Q: What does r2SCAN give for monoclinic Y₅ZrN₆ (C2/m, monoclinic)?
A: The E_f is -1.99 eV atom⁻¹.

Q: What does PBEsol give for monoclinic Zr₅TaRu₈Ga₂ (P2/m, monoclinic)?
A: The E_f is -0.61 eV atom⁻¹.

Q: What does PBEsol give for ZnCd3Ga2N2O4 (P1)?
A: The E_f is -0.97 eV atom⁻¹.

Task: estimate the PET-OMAD-S (machine-learned potential) result for rhombohedral W₆Ag (R3̄, rhombohedral).
Answer: E_f 0.26 eV atom⁻¹

Task: estimate the r2SCAN result for orthorhombic YSc₂N₃ (Pmmn, orthorhombic).
Answer: E_f -2.07 eV atom⁻¹

Q: What does r²SCAN-L give for hexagonal Ni₆TiGe₄ (P6̄m2, hexagonal) (remark: doubtful: it includes the strain energy of another functional's geometry)?
A: The E_f is -0.30 eV atom⁻¹.

Q: What does HSE06+D3(BJ) give for a nanosheet of rhombohedral Sb₃Se₄ (R3̄m, rhombohedral) (1 layer) (remark: doubtful: it includes the strain energy of another functional's geometry)?
A: The E_f is -0.08 eV atom⁻¹.

Q: What does BEEF-vdW give for Nb3WCN3 (P3m1) (remark: doubtful: it includes the strain energy of another functional's geometry)?
A: The E_f is -0.81 eV atom⁻¹.

Task: estimate the r²SCAN+SOC result for Ba3Pd2Zn4 (C2/m).
Answer: E_f -0.41 eV atom⁻¹

Q: What does r2SCAN give for hexagonal Y₂TeSe (P6₃/mmc, hexagonal) (remark: doubtful: it includes the strain energy of another functional's geometry)?
A: The E_f is -1.82 eV atom⁻¹.

Task: estimate the PBEsol result for LiCd2GaSeS3 (Cm).
Answer: E_f -0.81 eV atom⁻¹

Q: What does optB86b-vdW give for YPd3Ga4 (P4/mmm) (remark: doubtful: it includes the strain energy of another functional's geometry)?
A: The E_f is -0.60 eV atom⁻¹.

Q: What does r²SCAN+rVV10 give for tetragonal NiAu₄Cu₅ (P4/mmm, tetragonal)?
A: The E_f is -0.02 eV atom⁻¹.

Q: What does MACE-MPA-0 (machine-learned potential) give for orthorhombic LuCoH₃ (Cmcm, orthorhombic)?
A: The E_f is -0.56 eV atom⁻¹.

Task: estimate the r²SCAN-L result for triclinic Ni₃Cu₂Al₃ (P1̄, triclinic) (remark: doubtful: it includes the strain energy of another functional's geometry).
Answer: E_f -0.39 eV atom⁻¹

Q: What does BLYP give for MgLa3Y2 (P4/mmm) (remark: doubtful: it includes the strain energy of another functional's geometry)?
A: The E_f is 0.03 eV atom⁻¹.